r²SCAN shifted to the HSE06 gap predicts that yttrium fluorosulfide in R-3m has a refractive index at 589 nm (across c) of 2.15 and a refractive index at 589 nm (along c) of 2.25. r²SCAN+U+rVV10 shifted to the HSE06 gap gives KHg2MnCl8 in P-1 a refractive index at 589 nm (at 47° from c) of 1.95, a refractive index at 589 nm (at 27° from b) of 2.14 and a refractive index at 589 nm (at 30° from a) of 2.22. r²SCAN shifted to the HSE06 gap predicts that Li₂UV₂S₆ in C2/m has a refractive index at 589 nm (along b) of 2.70, a refractive index at 589 nm (nearly perpendicular to the ab plane) of 2.72 and a refractive index at 589 nm (at 6° from a) of 4.42. r²SCAN shifted to the HSE06 gap predicts that MgGe(SO₄)₃ in R3c has a refractive index at 589 nm (across c) of 1.60 and a refractive index at 589 nm (along c) of 1.61. r²SCAN shifted to the HSE06 gap gives BiZnInF₆ in P312 a refractive index at 589 nm (across c) of 1.77 and a refractive index at 589 nm (along c) of 1.75. r²SCAN shifted to the HSE06 gap+SOC gives Na₂CaMgBi₂ in Pmc2₁ a refractive index at 589 nm (along a) of 3.94, a refractive index at 589 nm (along b) of 4.04 and a refractive index at 589 nm (along c) of 4.20. r²SCAN+rVV10 shifted to the HSE06 gap predicts that SeBrCl3 in Cc has a refractive index at 589 nm (along b) of 2.43, a refractive index at 589 nm (at 15° from a) of 2.47 and a refractive index at 589 nm (at 19° from c) of 2.60. r²SCAN shifted to the HSE06 gap gives K₂U₃N₆ in C2/m a refractive index at 589 nm (perpendicular to the ab plane) of 2.02, a refractive index at 589 nm (along b) of 2.64 and a refractive index at 589 nm (along a) of 2.68.